InSnSe2 [I4mm] was studied in r2SCAN+rVV10, where its ε″ (interband, 0.5 eV) equals 0.00, its ε″ (interband, 0.75 eV) equals 0.21, its ε″ (interband, 1 eV) equals 8.4, its ε″ (interband, 1.25 eV) equals 15, its ε″ (interband, 1.5 eV) equals 15 and its ε″ (interband, 2 eV) equals 12.